Computed values

| formula | system | theory | remark | minimum harmonic wavenumber among the band's modes [cm-1] | ν̃_harm of the band's highest-wavenumber component [cm-1] |
|---|---|---|---|---|---|
| SiO2(101) (α-cristobalite, 4.9 single silanols/nm²) | band of the bend of CH bonded to two C and Hf (mixed with the C-C stretch of CH bonded to two C and Hf; the 3rd highest in wavenumber of 5 such; 2 modes per cell) at the reacting site before the step O-Hf(C5H5)(NMe2)2* → O-HfH(C5H5)(NMe2)* + MeN=CH2 (earlier: HfCp(NMe2)3 binds at O-H and loses NMe2 as HNMe2), A_cell = 1.6 nm² | r²SCAN+rVV10 | such values missed their lab check in r2SCAN+rVV10 | 1030 | 1046 |
| clean Si(001)-2×1 | band of the bend of SiH bonded to C and two Si (mixed with the skeletal bend at C bonded to four Si; antisymmetric Si-C stretch of C bonded to four Si; the lower in wavenumber of 2 such; 2 modes per cell) at the reacting site after the step SiH2Cl2(g) → SiHCl2* + H* (at the two atoms of one dimer (bare Si and bare C)), 2.4 nm² cell | r²SCAN+rVV10 | the product may have lower forms; less sure, as it couples to atoms that were held | 601 | 633 |
| β-Si3N4(0001) surface terminated with 6.0 NH2 and 6.0 NH per nm² | band of the C-C stretch of CH bonded to two C and Hf (mixed with the bend of CH bonded to two C and Hf; the 2nd highest in wavenumber of 3 such; 6 modes per cell) at the reacting site after the step N-H* + Hf(MeCp)2Me(OMe) → N-Hf(MeCp)2(OMe)* + CH4, A_cell = 1.5 nm² | r²SCAN+rVV10 | such values missed their lab check in r2SCAN+rVV10; the product may have lower forms | 1384 | 1434 |
| germanium (100)-(2×1) surface with one OH group and one hydrogen atom per dimer and the groups lined up on one side of the row | band of the torsion of CH3 bonded to C (mixed with the skeletal bend at N bonded to two C and Hf; 2 modes per cell) at the reacting site after the step O-H* + Hf(NEtMe)4 → O-Hf(NEtMe)3* + HNEtMe, A_cell = 1.3 nm² | r²SCAN+rVV10 | the product may have lower forms | 307 | 334 |